Simulation summary

* 3C-SiC [F-43m], Ta on C's site, charge +1, Ta relaxed off the site, no free-carrier scattering, 1e20 defects/cm³: PBEsol (partly with r2SCAN force constants) + T-matrix and Boltzmann transport (remark: the same calculation in r2SCAN missed its lab check on dopants that give free carriers; the defect's scattering is probably a little low; may not be converged in the phonon mesh; from a small supercell, whose images affect the defect strongly) reduction in lattice thermal conductivity at 300 K 76 %, excess thermal resistivity at 300 K 6.4 m K/kW